Simulation summary

formula, space group, functional, hole Fermi surface complexity factor (HSE06), smallest eigenvalue of the HSE06 hole effective mass tensor [mₑ], minimum same-k energy spacing between the topmost valence band and the next near the valence band maximum in HSE06 [eV], assured valence-band Fermi surface complexity factor Nv*K* from HSE06, "assured m*_DOS,h (HSE06) [mₑ]"
Sr2CaCd2Sb2F4, I4/mmm, hybrid DFT (HSE06), 3.5, 0.23, 0.42, 3.5, 0.81